Calculated properties

We ran HSE06 ΔSCF on r²SCAN+rVV10 geometries on a C atom (in C4H11O3Si; bonded to 2 H, O and C; one of 2 alike) of the adsorbed product of the step O-Si(OEt)3* + H2O → O-Si(OH)(OEt)2* + EtOH (earlier: Si(OEt)4 binds at O-H and loses OEt as EtOH) on hydroxylated m-HfO₂(1̄11) slab with 2.3 singly coordinated and 2.3 bridge-bonded OH groups per nm² of surface (at a coverage of 0.76/nm²) (remark: its lab check passed, but had no case like this; the product may have lower forms) and found that its C 1s core ionization energy (relative to the vacuum level of the surface with no adsorbate, calibrated using one experimental peak) is 291.28 eV.
We ran HSE06 on a nickel substitutional on lanthanum in A-La₂O₃ (charge -2, spin 1/2, about C1 symmetry, nucleus: O with 4 La at 2.32 to 2.69 Å, 3.36 Å from the atom with the most spin) and found that its ¹⁷O A-tensor eigenvalue of smallest magnitude is -1.45 MHz, its intermediate-magnitude principal value of the ¹⁷O hyperfine tensor is -1.50 MHz, its ¹⁷O A-tensor eigenvalue of largest magnitude is -6.46 MHz and its core contribution to the ¹⁷O Fermi contact term is 1.18 MHz.
We ran rev-vdW-DF2 on atomic O adsorbed on Ru(10-15) precovered with 1.8 acac per nm² (1.69 nm² cell, acac: acetylacetonate) and found that its net charge of the adsorbed species by Bader analysis is -0.83 e, its ΔΦ (after minus before adsorption) is 0.24 eV and its highest harmonic vibrational frequency of the adsorbate is 552 cm-1.
When the gas-phase reaction Ti(SiMe3)(OMe)3 → Ti(OMe)3 + SiMe3 is calculated with a collision-limit estimate on ωB97M-V//PBE0-D3(BJ) (remark: not checked against measurements), the log10(k∞,max/s⁻¹) at 200 °C is -1.4, the log10(k∞,max/s⁻¹) at 300 °C is 2.3 and the log10(k∞,max/s⁻¹) at 400 °C is 5.0.
When BN(101̄0) (space group P6₃/mmc, hexagonal) (layered hexagonal structure, 17.3 Å slab, cut between atomic planes 1.44 Å apart, with B and N outermost on both sides, reconstructed in a cell of 2.50 × 13.05 Å, for the outermost N atom) is calculated with r²SCAN+rVV10 (remark: the clean faces are a reconstruction, which may need heat to form; may depend on the slab's thickness; the slab may have begun to change phase, so it may depend on the thickness), the q_Bader is -2.26 e and the nearest N–B separation is 1.453 angstrom.
When B₂H₆ adsorbed on the clean GaN(101̄0) surface (adsorbed without dissociation, 1.01/nm²) is calculated with HSE06-D3//r²SCAN+rVV10 (remark: not checked against measurements; at best metastable, as a reacted form is lower in r2SCAN+rVV10), the adsorption energy E_ads (negative = exothermic) is -0.72 eV.
When the reaction Si-H* + In(acac)3 → Si-In(acac)2* + Hacac (ligand exchange on a hydrogen-ended surface) on Si(100)-(2×1), with one H on each dimer atom (1.18 nm² cell) is calculated with r²SCAN+rVV10 (remark: crowded by its periodic images), the saddle-point distance R(H···O) of the bond formed in the reaction is 1.45 angstrom, the saddle-point distance R(In···Si) of the bond formed in the reaction is 2.91 angstrom, the TS bond length of the scissile Si-H bond is 1.71 angstrom, the interatomic In-O distance at the TS for the shorter of two bonds that break is 2.17 angstrom, the transition-state In-O bond length, longer of the two bonds broken is 3.14 angstrom and the lower bound on the imaginary frequency of the transition state is 1000 cm-1.
When an O atom (bonded to 1 Ga and 2 Zn at 1.80 to 1.95 Å) in amorphous gallium-zinc oxide (1:1 Ga:Zn) (defect-free quenched configuration #4) is calculated with LAK on r²SCAN geometries (remark: such values missed their lab check; a learned potential made the glass), the ¹⁷O QCC (C_Q) is 4.83 MHz.
When the second TS in the oxidation of the Al-P linkage of the Al(OH)₂(H₂O)-PH₂ AlP cluster by H₂O₂ in aqueous solution (3 further explicit waters, etchant at 1 mol/L, multistep oxidation; at this point: Al-O forms) is calculated with B3LYP-D4/C-PCM, the length of the Al–P bond to the leaving group is 2.499 angstrom, the imaginary frequency magnitude is 80 cm-1, the interatomic distance r(Al-O) for the developing bond is 2.747 angstrom and the ∠(forming bond, bond to LG) is 173 °.
We ran r²SCAN with semicore states on an O atom (bonded to 2 In and 2 Zn at 1.98 to 2.13 Å) in amorphous In-Ga-Zn oxide (In:Ga:Zn = 3:1:1) (defect-free, quenched sample 5) (remark: such values missed their lab check; a learned potential made the glass) and found that its ¹⁷O QCC (C_Q) is -1.84 MHz.
When an O atom (bonded to 3 In; 3.57 Å from the defect) at an O vacancy (charge 0; the missing O was bonded to 2 In and 1 Ga; nearest metals Ga at 1.5 Å, In at 1.7 Å, In at 2.5 Å, Ga at 2.8 Å and Zn at 3.1 Å) in amorphous InGaZnO_x (In/Ga/Zn molar ratio 2/3/1) is calculated with r²SCAN (remark: such values missed their lab check; a learned potential made the glass), the ¹⁷O QCC (C_Q) is 5.97 MHz and the asymmetry parameter of the nuclear quadrupole interaction is 0.21.
When an interstitial tungsten atom in cristobalite-like GeSe₂ (space group I4̄2d, tetragonal) is calculated with HSE06 (remark: a lower state may be missing; this method missed its lab check on levels), the emission linewidth at 300 K for electron capture by the +2 charge state is 0.25 eV.
When the aqueous cleavage of the Si-B bond of SiF3-BH3⁻ (a cluster model of boron-doped silicon) by HF2⁻ (3 further explicit waters, etchant at 1 mol/L, associative path) is calculated with DLPNO-CCSD(T)/CBS//B3LYP-D4 plus ωB97M-V/SMD solvation (remark: this method missed its lab check; continuum solvation is poor at so high a charge), the maximum Gibbs energy rise from the reactants or any minimum to a later transition state at 25 °C is 111.7 kJ mol⁻¹ and the log10 k (Eyring, per bond, k in s⁻¹, 25 °C, 1 M etchant) is -6.8.
We ran HSE06 on a chromium substitutional on zirconium in monoclinic ZrO₂ (space group P2₁/c, monoclinic) (charge -2, spin 2, about C1 symmetry, nucleus: O with 3 Zr at 2.06 to 2.18 Å, 2.8 Å from the atom with the most spin) and found that its ¹⁷O isotropic hyperfine coupling constant is -3.65 MHz, its electron–nuclear dipolar coupling constant T for ¹⁷O (A∥ = A_iso + 2T) is -0.85 MHz, its CQ(¹⁷O) is 0.84 MHz, its nuclear quadrupole coupling asymmetry η is 0.06, its N↑ − N↓ in the atom's Voronoi cell is 0.023 electrons and its s-orbital spin population in the atom's PAW sphere is 0.002 electrons.
When Ti(OiPr)4 adsorbed on chlorinated rutile TiO2(110), with 2.6 terminal Cl and 2.6 bridging Cl per nm² (adsorbed without dissociation, 0.44/nm²) is calculated with r²SCAN+rVV10 (remark: partly dissociated, with a bond stretched by over 18%; a bond of the surface opens), the length of the shortest adsorbate-to-surface Ti-Cl bond is 2.67 angstrom, the length of the shortest adsorbate-to-surface O-Ti bond is 1.90 angstrom, the maximum change in Ti–O bond length upon adsorption is 0.445 angstrom, the maximum change in C–O bond length upon adsorption is 0.080 angstrom and the maximum change in C–H bond length upon adsorption is -0.021 angstrom.
We ran B3LYP-D4/C-PCM on the first intermediate on the reaction profile for Hf-O bond breaking in water with H₃PO₄ as the etchant (HfO₂ represented by the Hf(OH)₃-OHf(OH)₃ cluster) (1 further explicit water, etchant at 1 mol/L, a path on which the metal first binds the new group; at this point: with the bond whole and a new group other than water on the metal) and found that its length of the Hf–O bond to the leaving group is 1.976 angstrom.